Computed values

Hg2ZnTeS2 in Imm2 by DFT (PBE) => average distance between S and its 4 nearest neighbours 2.554 Å
Fe2Ni2Tl2Te3S in C2 by DFT (PBEsol) (remark: not the ground state) => average distance between S and its 4 nearest neighbours 2.196 Å, average distance between Te and its 4 nearest neighbours 2.521 Å
Cd4Zn2Te5S in P1 by DFT (PBEsol) => average distance between S and its 4 nearest neighbours 2.465 Å
In2GaAlSe4S2 in P1 by DFT (PBE) => average distance between S and its 4 nearest neighbours 2.617 Å
GeSc2Se3S in Imm2 by DFT (PBE) => average distance between S and its 4 nearest neighbours 2.681 Å
Hg2Zn3TeS2Se2 in Pm by DFT (PBE) => average distance between S and its 4 nearest neighbours 2.484 Å, average distance between Te and its 4 nearest neighbours 2.718 Å
Zn12SeSTe10 in P1 by DFT (r2SCAN) => average distance between S and its 4 nearest neighbours 2.387 Å
In2GaAlSeS5 in P1 by DFT (PBE) => average distance between S and its 4 nearest neighbours 2.578 Å
Au3NbSe2S2 in Cmm2 by DFT (PBE) => average distance between S and its 4 nearest neighbours 2.474 Å
AgAlSeS in I212121 by DFT (PBEsol) => average distance between S and its 4 nearest neighbours 2.392 Å